First-principles data

Within MVS, the neutral cobalt vacancy in intermetallic Co₂PdAl₃ [P4/mmm, No. 123] (24-atom supercell) is found to have a DOS near EF (about ±0.4 eV) of 0.467 states/eV per atom.

Mo₂V₂Se₇Te [Cm, No. 8] was studied in MS-B86bl, where its DOS near EF (about ±0.4 eV) equals 0.151 states/eV per atom, its spin polarization P close to the Fermi level equals -11.13 % and its largest on-site spin moment equals 1.171 μ_B.

Within rVV10, Ta₂WSe₂Te₄ [P3m1, No. 156] is found to have a DOS near EF (about ±0.4 eV) of 0.602 states/eV per atom.

Tin-site antimony (8-fold site) in intermetallic Rh₅Sn₃ [Cmmm, No. 65] (1/12 substitution) was studied in GGA-PBEsol, where its DOS near EF (about ±0.4 eV) equals 0.507 states/eV per atom.